orthorhombic (Pca2_1) Hf0.5Zr0.5O2(001) ferroelectric capacitor with Ti-terminated TiN(111) electrodes at zero bias, 8 cation planes thick, ordered alloy, rock-salt TiN strained to fit the film, abrupt single-domain model, polarization counted from cubic fluorite, polarized from bottom to top, with one O vacancy between cation planes 4 and 5 from the bottom, on a site that is threefold in the bulk, one per 79 Å², neutral cell; RPBE on r²SCAN+rVV10 geometries (remark: not checked against measurements; the film became distorted at an interface); VFE (uncorrected, relative to O2 at 0 K): 5.81 eV